Computed values

| Crystal | Symmetry | Theory | Main component Vzz of the EFG tensor at Rb [×10²¹ V/m²] | EFG asymmetry parameter η at the Rb site | Rb quadrupolar coupling constant CQ (absolute value) [MHz] | Highest nuclear quadrupole resonance frequency of rubidium [MHz] | Main component Vzz of the EFG tensor at H [×10²¹ V/m²] | EFG asymmetry parameter η at the H site |
|---|---|---|---|---|---|---|---|---|
| Rb2PdHBr6 | C2/m | r²SCAN+rVV10 | 1.00 | 0.48 | 3.22 | 1.67 | 0.84 | 0.00 |